HSE06 run on MgCdHg2Te4 (P3m1) finished: calculated direct band gap = 0.760 eV, harmonic mean of the directional hole effective masses = 0.164 m0
PBEsol+D3(BJ) run on Ga3AlSe3S (P3m1) finished: calculated direct band gap = 1.213 eV
HSE06 run on Mg2HgZn2S5 (I-4m2) finished: calculated direct band gap = 2.581 eV
evGW@r2SCAN run on HfZr2TiO8 (C222), (010) biaxial strain, ε = -1.5% finished: calculated direct band gap = 6.139 eV
PBEsol run on Na2ScBiSe2S2 (P2/m), (001) biaxial strain, ε = +1% finished: calculated direct band gap = 1.810 eV
r2SCAN+rVV10 run on C10H14O4Pt (P-1), (001) biaxial strain, ε = +1% finished: calculated direct band gap = 2.726 eV
r2SCAN+D3(BJ) run on SnI3Br (Pmn21) finished: calculated direct band gap = 2.235 eV
GLLB-SC run on PbCdS2 (P3m1), fixed PbCdSe2 cell (remark: doubtful: a control may not isolate what it is meant to, or may not be quite as described) finished: calculated direct band gap = 2.888 eV